r2SCAN predicts that the S_N–S_N center in BN (space group #216) (charge state 0) (remark: such values missed their lab check, which had only other elements) has an initial-state B 1s binding-energy shift from the perfect crystal (one atom 5.8 Å from the defect's centre) of -0.49 eV.